SrMg9Al2 in I4_1/amd, (110) facet, terminated by half a plane of SrMg, with 2 Mg beneath / DFT (r2SCAN) / surface energy 0.75 J/m²